DFT results

Ir₄Sr₃Zn₄ (space group I4̄3m); r2SCAN meta-GGA; Sr 4d contribution to N(EF) in states per eV per Sr atom 0.043; Ir 5d contribution to N(EF) in states per eV per Ir atom 0.13; Zn 3d contribution to N(EF) in states per eV per Zn atom 0.003
Ni₂P₂Zn (space group C2/m); r2SCAN meta-GGA; Ni 3d contribution to N(EF) in states per eV per Ni atom 0.52; Zn 3d contribution to N(EF) in states per eV per Zn atom 0.008; P 3p contribution to N(EF) in states per eV per P atom 0.33
CoLa₄Zn₂ (space group P2₁/m); r2SCAN meta-GGA; La 5d contribution to N(EF) in states per eV per La atom 0.90; La 4f contribution to N(EF) in states per eV per La atom 0.095; Co 3d contribution to N(EF) in states per eV per Co atom 0.64; Zn 3d contribution to N(EF) in states per eV per Zn atom 0.010
RhRu₃Y₂ (space group R3̄m); r2SCAN meta-GGA; Y 4d contribution to N(EF) in states per eV per Y atom 0.25; Ru 4d contribution to N(EF) in states per eV per Ru atom 1.12; Rh 4d contribution to N(EF) in states per eV per Rh atom 0.61